Simulation summary

r²SCAN+rVV10 shifted to the HSE06 gap predicts that Ag1 P2 Rb5 [P6_3/mmc] has a no(589 nm) of 2.72 and a refractive index for 589 nm light polarised parallel to the c-axis of 3.66. r²SCAN shifted to the HSE06 gap predicts that Br1 Cu1 Hg1 S1 [Pbam] has a refractive index for 589 nm light polarised parallel to the a-axis of 2.96, a refractive index along the b axis at 589 nm of 2.85 and a refractive index for 589 nm light polarised parallel to the c-axis of 2.45. r²SCAN shifted to the HSE06 gap predicts that H2 N1 Pa1 [Pmmn] has a refractive index for 589 nm light polarised parallel to the a-axis of 3.44, a refractive index along the b axis at 589 nm of 3.45 and a refractive index for 589 nm light polarised parallel to the c-axis of 3.43. r²SCAN+U shifted to the HSE06 gap predicts that KCoCl3 [P63/mmc] has a no(589 nm) of 1.72 and a refractive index for 589 nm light polarised parallel to the c-axis of 1.75.